DFT results

When Co adatom on free-standing monolayer 2H-WSe₂ is calculated with HSE06 (remark: such sites, shapes and spins missed their lab check), the perpendicular height of the Co atom above the sheet's outermost atomic plane for q = 0 is 1.52 Å, the q_Bader(Co), charge state 0 is 0.32 e, the M_tot (spin only, q = -1) is 2 Bohr magnetons, the nearest-neighbor distance of the Co atom (to Se) in the -1 charge state is 2.37 Å, the perpendicular height of the Co atom above the sheet's outermost atomic plane for q = -1 is 1.39 Å and the q_Bader(Co), charge state -1 is 0.27 e.